First-principles data

We ran spin-polarised G0W0 from r²SCAN on monoclinic BiFeO4 (P2/c, monoclinic) (start: r²SCAN) and found that its margin from the conduction edge up to the lowest empty d level by G0W0 from r2SCAN is 1.08 eV.